Calculated properties

rev-vdW-DF2 run on CaLaY2Te4 (P2/m, monoclinic), ε_[001] = -0.8%, uniaxial finished: N(E) within ~0.2 eV of EF = 0.516 states/eV per atom, E_strained − E_unstrained = 0.266 meV atom⁻¹, uniaxial stress (+ tensile, − compressive) = -0.299 GPa
r2SCAN meta-GGA run on IrCo2RuSi4 (Pmmm, orthorhombic), pressure: 5 GPa finished: N(E) within ~0.2 eV of EF = 0.363 states/eV per atom
r²SCAN+D3(BJ) run on TaSe2 (Fmm2, orthorhombic) finished: N(E) within ~0.2 eV of EF = 0.769 states/eV per atom, mean Fermi velocity ⟨vF⟩ = 2.724 10⁵ m/s
LDA (VWN) run on Fe3B2 (P4/mbm), at 6 GPa finished: N(E) within ~0.2 eV of EF = 0.882 states/eV per atom, spin polarization P close to the Fermi level = -24.32 %, largest atomic spin magnetic moment = 1.644 Bohr magnetons
AM05 run on CoW3 (Fm-3m, cubic) finished: N(E) within ~0.2 eV of EF = 1.118 states/eV per atom, mean Fermi velocity ⟨vF⟩ = 2.533 10⁵ m/s, spin polarization P close to the Fermi level = -12.19 %, largest atomic spin magnetic moment = 1.174 Bohr magnetons
rMS-RPBEl run on CaCoSb2 (P4/nmm, tetragonal) finished: N(E) within ~0.2 eV of EF = 0.503 states/eV per atom, spin polarization P close to the Fermi level = 1.85 %, largest atomic spin magnetic moment = 0.721 Bohr magnetons
rev-vdW-DF2 run on MgAu2CoC (P4/mmm), on the lattice of MgRh2CoC finished: N(E) within ~0.2 eV of EF = 0.565 states/eV per atom, spin polarization P close to the Fermi level = -43.39 %, largest atomic spin magnetic moment = 0.873 Bohr magnetons
DFT (PBEsol) run on CrRh4RuAl2 (P4/mmm, tetragonal) finished: N(E) within ~0.2 eV of EF = 0.771 states/eV per atom, spin polarization P close to the Fermi level = -3.17 %, largest atomic spin magnetic moment = 2.064 Bohr magnetons, MAE per atom (> 0 for easy axis) = -0.036 meV atom⁻¹, magnetocrystalline anisotropy energy density (positive for an easy axis) = -0.433 MJ/m³, orbital magnetic moment of the most magnetic element = 0.008 Bohr magnetons
MS0 run on TiPt3 (Pmmn, orthorhombic) finished: N(E) within ~0.2 eV of EF = 0.421 states/eV per atom
DFT (PBEsol) run on Au2InBi (P4/mmm) finished: N(E) within ~0.2 eV of EF = 0.425 states/eV per atom, mean Fermi velocity ⟨vF⟩ = 10.08 10⁵ m/s, C11 = 88.65 GPa, C12 = 97.61 GPa, C13 = 42.55 GPa, C33 = 155.2 GPa
rVV10 run on Hf5Pd (Cmmm) finished: N(E) within ~0.2 eV of EF = 1.211 states/eV per atom
SCAN run on Be4OsGe (F-43m) finished: N(E) within ~0.2 eV of EF = 0.144 states/eV per atom